Computed values

We ran HSE06 hybrid DFT on Ag on Ga's site in zinc-blende GaAs (F-43m) (charge -1, spin 1/2, about C1 symmetry, nucleus: As with 3 Ga at 2.40 to 2.43 Å and 1 Ag at 2.51 Å, 4.09 Å from the atom with the most spin) (remark: sensitive to the k-mesh; the isotropic part lacks core polarization; in a test radical the isotropic part was over 25% off the all-electron value) and found that its isotropic ⁷⁵As hyperfine coupling a is 23.2 MHz and its axial ⁷⁵As hyperfine coupling b (A∥ = a + 2b) is 20.1 MHz.